Computed values

At the r²SCAN+rVV10 level, Li2CN2 (space group I4/mmm) shows a static dielectric constant κ of 5.0.
At the DFT-HSE06 level, ordered Ba5Te4I4.5Cl1.5 (space group P4) shows a computed VBM–CBM gap of 1.60 eV.